Calculations on tetragonal Hg₂GeTe₄ [I-42m] with r²SCAN+rVV10 yield a compression modulus of 28 GPa.
With DFT (PBE), we obtain for 2H-NbLiS₂ [P6₃/mmc] a compression modulus of 82 GPa.
With r2SCAN meta-GGA, we obtain for hexagonal TaLuN₂ [P6₃/mmc] a compression modulus of 276 GPa.
With r²SCAN+U, we obtain for orthorhombic Co₂O₅P [Imma] a compression modulus of 160 GPa.
Calculations on tetragonal barium diuranate (BaU₂O₇) [I4₁/amd] with r2SCAN meta-GGA yield a compression modulus of 80 GPa.
Calculations on triclinic Sn₂TlRbF₆ [P1] with r²SCAN+rVV10 yield a compression modulus of 20 GPa.
With r2SCAN meta-GGA, we obtain for GdTiNbN4 [Cmc21] a compression modulus of 210 GPa.
With r2SCAN meta-GGA, we obtain for hexagonal CrTiC₂ [P6₃/mmc] a compression modulus of 277 GPa.